DFT results

At the the study of a defect (r2SCAN+rVV10, along one configuration coordinate) level, a Ge_{S} center in orthorhombic Ag2S3 (space group Fdd2) shows a defect emission linewidth (FWHM) at T = 300 K of 0.25 eV and a Huang-Rhys factor of the defect of 7.7. According to HSE06, tetragonal cobalt niobate (space group P42/mnm) has a computed band gap Eg of 3.05 eV. At the r2SCAN level, tetragonal Zr4Cu3(112) surface (space group I4/mmm) shows a specific surface energy of 1.82 J/m². At the r2SCAN+rVV10 level, InSI (space group Pmmn) shows an E_exfol of 13.3 meV/Å². At the r2SCAN level, tetragonal Ta4MoC4 (space group I4/m) shows a formation enthalpy of -0.62 eV/atom. At the r2SCAN+rVV10 level, hexagonal ErPdIn (space group P-62m) (remark: 4f moments left out) shows a magnetic moment per atom of 0.00 Bohr magnetons per atom. At the r2SCAN+rVV10 level, tetragonal NaIn3As2Se2(001) surface (space group P-4m2) shows a specific surface energy of 0.45 J/m². According to r2SCAN, monoclinic LuTa3O9 (space group P21) has a mass density of 9.06 g/cm3 and a cohesive energy of 7.42 eV/atom. At the r2SCAN level, the (101) surface of LiTb2Pd5 (space group I4/mmm) shows a specific surface energy of 1.38 J/m². According to r2SCAN+U, pyrochlore Lu2Ti2O7 (space group Fd-3m) has a shear modulus G of 112 GPa and a modulus of elasticity of 286 GPa. According to r2SCAN, hexagonal Hf2RuAl3 (space group P63/mmc) (remark: the magnetic order is undecided) has a largest atom-resolved magnetic moment of 0.13 μ_B, a magnetization of 0.05 T, a spin polarization ratio at the Fermi energy (absolute value) of 28 % and an energy of the lowest non-ferromagnetic order relative to the ferromagnetic state of 3 meV per magnetic atom. At the the study of doping limits (r2SCAN, against HSE06's band edges) level, monoclinic Ga2Al4O9 (space group C2/m) shows an n-type doping limit (E_CBM − EF) of 0.73 eV. At the r2SCAN level, a neutral V_{Mn} center in hexagonal MnAl5 (space group P-62m) (Mn-rich chemical potentials) shows an energy of formation of 1.98 eV. According to r2SCAN, orthorhombic cesium tungstate (space group Pnma) has a mass density of 5.19 g/cm3, a signed distance to the hull of all other phases (positive above) of -139 meV/atom and a cohesive energy of 5.33 eV/atom. At the r2SCAN level, hexagonal CdTi4N3 (space group P63/mmc) shows a mass density of 6.08 g/cm3, a signed distance to the hull of all other phases (positive above) of 24 meV/atom, a cohesive energy of 5.80 eV/atom and a density of states at the Fermi level of 0.55 per eV per atom. At the r2SCAN level, hexagonal CaMg4Zn (space group P63/mmc) shows a magnetic moment per atom of 0.00 Bohr magnetons per atom. At the r2SCAN level, tetragonal La2MgO2Se2 (space group P-4m2) shows a mass density of 5.34 g/cm3, a signed distance to the hull of all other phases (positive above) of 53 meV/atom and a cohesive energy of 5.75 eV/atom. According to r2SCAN+rVV10, monoclinic Tl2HgBr8 (space group C2/m) has a B0 of 16 GPa. According to r2SCAN, the (11-2) surface of Zr2Cu (space group C2/m) has a specific surface energy of 1.68 J/m². According to r2SCAN, monoclinic La5Mo2O12(11-2) surface (space group C2/m) has an ionisation energy of 3.58 eV. At the r2SCAN+DMFT at 600 K with a fixed double counting level, tetragonal ZrMn4Al8 (space group I4/mmm) (double counting: fixed, kelvin: 600, wavelength: 633) shows a paramagnetic gap from the DMFT optics calculation of 0.0 eV, a DMFT reflectance at 633 nm of 51 % and an optical spectral weight ratio SW_DMFT/SW_band (0.5 eV cutoff) of 104 %. According to r2SCAN+rVV10, rhombohedral V2Mo2O11 (space group R-3m) has a B0 of 67 GPa. According to r2SCAN, Ca3SbBO3 (space group P63/mmc) has a B0 of 67 GPa. According to r2SCAN, orthorhombic HfPt3 (space group Pmmn) has a magnetic moment per atom of 0.00 Bohr magnetons per atom.